Calculated properties

We ran PET-OMat-S (machine-learned potential) on Al2PAs (R3m, #160) and found that its shear modulus (VRH average) is 42.71 GPa, its Young's modulus E in the Hill approximation is 107.4 GPa, its stiffness matrix element C11 is 138.2 GPa, its stiffness matrix element C12 is 45.53 GPa, its stiffness matrix element C13 is 36.98 GPa and its stiffness matrix element C33 is 147.8 GPa.
We ran PBEsol on GeO2 (Pa-3) (on the lattice of RuO2) and found that its shear modulus (VRH average) is 119.6 GPa, its Young's modulus E in the Hill approximation is 294.4 GPa, its stiffness matrix element C11 is 337.6 GPa, its stiffness matrix element C12 is 104.4 GPa and its stiffness matrix element C44 is 121.6 GPa. As measured, unstrained GeO2 (amorphous) has a Young's modulus of 43.1 GPa. As measured, unstrained GeO2 (amorphous, vitreous) has a shear modulus of 18.9 GPa (77 K).
We ran PET-MAD-S 1.6 (machine-learned potential) on Ga2PAs (P-4m2, #115) and found that its shear modulus (VRH average) is 44.94 GPa, its Young's modulus E in the Hill approximation is 111.0 GPa, its stiffness matrix element C11 is 138.3 GPa, its stiffness matrix element C12 is 22.40 GPa, its stiffness matrix element C13 is 49.36 GPa and its stiffness matrix element C33 is 110.6 GPa.
When the indium gallium phosphide In6GaP7 (R3m, #160) is calculated with GFN1-xTB (tight binding), the shear modulus (VRH average) is 26.44 GPa, the Young's modulus E in the Hill approximation is 70.30 GPa, the stiffness matrix element C11 is 106.8 GPa, the stiffness matrix element C12 is 51.18 GPa, the stiffness matrix element C13 is 45.76 GPa and the stiffness matrix element C33 is 120.1 GPa.
We ran PET-OMat-S (machine-learned potential) on the scandium indium nitride ScInN2 (P4/mmm, #123) and found that its shear modulus (VRH average) is 110.9 GPa, its Young's modulus E in the Hill approximation is 275.2 GPa, its stiffness matrix element C11 is 356.6 GPa, its stiffness matrix element C12 is 66.96 GPa, its stiffness matrix element C13 is 119.2 GPa and its stiffness matrix element C33 is 270.9 GPa.
When Sn2GeSi (P-4m2, #115) is calculated with PBEsol (remark: doubtful), the shear modulus (VRH average) is 29.99 GPa, the Young's modulus E in the Hill approximation is 76.60 GPa, the stiffness matrix element C11 is 102.5 GPa, the stiffness matrix element C12 is 26.03 GPa, the stiffness matrix element C13 is 43.21 GPa and the stiffness matrix element C33 is 86.13 GPa.
When the ruthenium iridium silicide RuIr3Si8 (C2/m, #12) is calculated with PET-OMat-S (machine-learned potential), the shear modulus (VRH average) is 46.05 GPa, the Young's modulus E in the Hill approximation is 127.4 GPa, the ν_VRH is 0.383, the polycrystalline longitudinal sound velocity is 5.513 km/s, the S-wave velocity of the polycrystalline material is 2.399 km/s and the θD from elastic constants is 322.8 K.
When the cesium lead iodide CsPbI3 (Pm-3m, #221) (at 2 GPa) is calculated with PET-MAD-S 1.6+D3(BJ) (machine-learned potential), the shear modulus (VRH average) is 9.60 GPa, the Young's modulus E in the Hill approximation is 25.61 GPa, the stiffness matrix element C11 is 61.23 GPa, the stiffness matrix element C12 is 7.76 GPa, the stiffness matrix element C44 is 4.03 GPa and the ν_VRH is 0.333.
When rock-salt LaAs is calculated with PET-OMAD-S (machine-learned potential), the shear modulus (VRH average) is 18.14 GPa, the Young's modulus E in the Hill approximation is 50.37 GPa, the stiffness matrix element C11 is 156.9 GPa, the stiffness matrix element C12 is 34.10 GPa and the stiffness matrix element C44 is 5.39 GPa.
We ran PBEsol on CdP4 (P21/c) and found that its shear modulus (VRH average) is 29.73 GPa, its Young's modulus E in the Hill approximation is 77.37 GPa, its ν_VRH is 0.301, its polycrystalline longitudinal sound velocity is 5.170 km/s and its S-wave velocity of the polycrystalline material is 2.757 km/s.
When BP (F-43m, #216) (on the lattice of BAs) is calculated with rev-vdW-DF2, the shear modulus (VRH average) is 117.7 GPa, the Young's modulus E in the Hill approximation is 230.9 GPa, the stiffness matrix element C11 is 222.3 GPa, the stiffness matrix element C12 is 0.03 GPa and the stiffness matrix element C44 is 122.4 GPa. Measurements on unstrained BP (F-43m) find a shear modulus of 136 GPa, a Young's modulus of 324 GPa and a C12 of 100 GPa (293 K). Measurements on unstrained BP (zincblende, F-43m) find a C11 of 315 GPa and a C44 of 160 GPa (298 K, Brillouin scattering).
We ran PET-OMat-S (machine-learned potential) on V2SnGe (Pmmm) and found that its shear modulus (VRH average) is 50.29 GPa, its Young's modulus E in the Hill approximation is 132.8 GPa, its ν_VRH is 0.320, its polycrystalline longitudinal sound velocity is 5.055 km/s, its S-wave velocity of the polycrystalline material is 2.599 km/s and its θD from elastic constants is 341.4 K.